First-principles data

When HgPbSSe [P3m1] is calculated with PET-OMAD-S (machine-learned potential) (remark: without LO-TO splitting), the highest zone-center phonon frequency is 282 cm⁻¹.
We ran r2SCAN on Ag2CuNbTe4 [P-42m] and found that its volume is 30.7 Å³ per atom.
When Mo₃AsP₂ [P6̄m2] is calculated with PET-OMat-S (machine-learned potential), the elastic constant C44 is 163.4 GPa, the Poisson's ratio (Hill average) is 0.235, the longitudinal speed of sound in a polycrystal is 6.874 km/s, the transverse speed of sound in a polycrystal is 4.043 km/s and the elastic Debye temperature is 540.1 K.
When GaAl4N5 [I-4] (at 10 GPa) is calculated with PBEsol, the volume is 10.2 Å³ per atom.
When AlInNbHf [P4mm] is calculated with r2SCAN, the resistivity from phonons at 300 K (in the basal plane) is 16.49 μΩ cm, the resistivity from phonons at 300 K (along c) is 26.44 μΩ cm, the electron-phonon coupling constant λ is 0.256 and the electrons' mean free path at 300 K is 10.58 nm.
We ran TPSS on Al₃RhIr₂ [Cmmm] (under biaxial strain of -1% in the (001) plane) and found that its calculated band gap is 0.00 eV.
When ZrTiC [P3m1] is calculated with PET-OMAD-S (machine-learned potential), the lowest optical phonon at the zone centre (negative if imaginary) is 219.2 cm⁻¹.
When Ga₂CaSi₂ [P3̄m1] is calculated with HSE06, the volume is 21.1 Å³ per atom.